Within r²SCAN+rVV10, tetragonal Zn2OS [#122] is found to have a mass per unit volume of 4.92 g/cc, a formation energy with respect to competing phases of 61 meV atom⁻¹ and a crystal binding energy relative to isolated atoms of 3.56 eV per atom.
Cu3SiSe4 [I-42m] was studied in HSE06+D3, where its mass per unit volume equals 5.59 g/cc.
orthorhombic ordered Hg0.2Zn0.8Te0.2Se0.8 [#44] was studied in DFT (r2SCAN), where its mass per unit volume equals 6.02 g/cc, its formation energy with respect to competing phases equals 53 meV atom⁻¹ and its crystal binding energy relative to isolated atoms equals 2.54 eV per atom.
Within DFT (r2SCAN), monoclinic CrAlO3 [#11] is found to have a mass per unit volume of 3.95 g/cc, a formation energy with respect to competing phases of 90 meV atom⁻¹ and a crystal binding energy relative to isolated atoms of 5.90 eV per atom.
Within DFT (r2SCAN), Ba3In2O6 [I4/mmm] is found to have a mass per unit volume of 6.40 g/cc, a formation energy with respect to competing phases of -16 meV atom⁻¹ and a crystal binding energy relative to isolated atoms of 4.94 eV per atom.
monoclinic Zn4Mg13Sr2 [#12] was studied in r²SCAN+rVV10, where its mass per unit volume equals 2.91 g/cc, its formation energy with respect to competing phases equals 8 meV atom⁻¹, its crystal binding energy relative to isolated atoms equals 1.89 eV per atom and its total density of states (TDOS) at EF equals 0.38 per eV per atom.
Within r²SCAN+rVV10, Mo32TeS63 [P3m1] is found to have a mass per unit volume of 4.95 g/cc, a formation energy with respect to competing phases of 2 meV atom⁻¹ and a crystal binding energy relative to isolated atoms of 5.02 eV per atom.
monoclinic Ta3Te4Se2 [#12] was studied in r²SCAN+rVV10, where its mass per unit volume equals 8.81 g/cc, its formation energy with respect to competing phases equals 9 meV atom⁻¹, its crystal binding energy relative to isolated atoms equals 5.08 eV per atom and its total density of states (TDOS) at EF equals 0.34 per eV per atom.
Within DFT (r2SCAN), hexagonal ZnKP [#194] is found to have a mass per unit volume of 3.10 g/cc, a formation energy with respect to competing phases of -106 meV atom⁻¹ and a crystal binding energy relative to isolated atoms of 2.50 eV per atom.
Within r²SCANh, monoclinic Al18In17VP36 [#6] is found to have a mass per unit volume of 3.66 g/cc and a formation energy with respect to competing phases of 32 meV atom⁻¹.
orthorhombic SnBa2 [#62] was studied in r²SCAN+rVV10, where its mass per unit volume equals 5.04 g/cc, its formation energy with respect to competing phases equals -63 meV atom⁻¹ and its crystal binding energy relative to isolated atoms equals 3.43 eV per atom.
Ga3Lu2La3O12 garnet was studied in DFT (r2SCAN), where its mass per unit volume equals 6.99 g/cc, its formation energy with respect to competing phases equals -25 meV atom⁻¹ and its crystal binding energy relative to isolated atoms equals 6.37 eV per atom.
Within DFT (r2SCAN), cubic Pt6MnSb [#225] is found to have a mass per unit volume of 17.71 g/cc, a formation energy with respect to competing phases of 50 meV atom⁻¹, a crystal binding energy relative to isolated atoms of 5.33 eV per atom and a total density of states (TDOS) at EF of 0.66 per eV per atom.
triclinic HoSbO4 [#2] was studied in DFT (r2SCAN), where its mass per unit volume equals 7.83 g/cc and its formation energy with respect to competing phases equals -85 meV atom⁻¹.
Within r²SCAN+rVV10, triclinic Sn6Y30Te30S [#1] (spin polarization neglected) is found to have a mass per unit volume of 5.75 g/cc, a crystal binding energy relative to isolated atoms of 4.97 eV per atom and a total density of states (TDOS) at EF of 0.207 per eV per atom.
Within DFT (r2SCAN), Ba3Mn2S6 [I4/mmm] is found to have a mass per unit volume of 4.22 g/cc, a formation energy with respect to competing phases of 31 meV atom⁻¹, a crystal binding energy relative to isolated atoms of 4.50 eV per atom and a total density of states (TDOS) at EF of 0.34 per eV per atom.
rhombohedral NaOCN [#160] was studied in DFT (r2SCAN), where its mass per unit volume equals 1.95 g/cc, its formation energy with respect to competing phases equals 79 meV atom⁻¹ and its crystal binding energy relative to isolated atoms equals 5.12 eV per atom. As measured, NaOCN (R3m) has a density of 1.937 g/cm³ (F5_1 type).
cubic Cu7RbSb8F48 [#225] (spin polarization neglected) was studied in DFT (r2SCAN), where its mass per unit volume equals 3.59 g/cc, its crystal binding energy relative to isolated atoms equals 3.63 eV per atom and its total density of states (TDOS) at EF equals 0.095 per eV per atom.
Within DFT (r2SCAN), triclinic ReV8Bi7O32 [#1] is found to have a mass per unit volume of 6.65 g/cc, a formation energy with respect to competing phases of 67 meV atom⁻¹ and a crystal binding energy relative to isolated atoms of 5.22 eV per atom.
MnFe3Al4 [I4/mmm] was studied in DFT (r2SCAN), where its mass per unit volume equals 5.35 g/cc, its formation energy with respect to competing phases equals 72 meV atom⁻¹, its crystal binding energy relative to isolated atoms equals 4.15 eV per atom and its total density of states (TDOS) at EF equals 0.45 per eV per atom.
tetragonal La2Te [#139] was studied in r²SCAN+rVV10, where its mass per unit volume equals 7.07 g/cc, its formation energy with respect to competing phases equals -8 meV atom⁻¹, its crystal binding energy relative to isolated atoms equals 4.89 eV per atom and its total density of states (TDOS) at EF equals 0.88 per eV per atom.
Within r²SCAN+rVV10, monoclinic C4S2F12 [#14] is found to have a mass per unit volume of 2.57 g/cc, a formation energy with respect to competing phases of 297 meV atom⁻¹ and a crystal binding energy relative to isolated atoms of 4.05 eV per atom.
triclinic Re4InC14O14I3 [#2] was studied in r²SCAN+rVV10, where its mass per unit volume equals 3.68 g/cc, its formation energy with respect to competing phases equals 291 meV atom⁻¹ and its crystal binding energy relative to isolated atoms equals 5.88 eV per atom.
CsIr2In9 [P6/mmm] was studied in r²SCAN+rVV10, where its mass per unit volume equals 8.61 g/cc, its formation energy with respect to competing phases equals -42 meV atom⁻¹, its crystal binding energy relative to isolated atoms equals 3.63 eV per atom and its total density of states (TDOS) at EF equals 0.15 per eV per atom.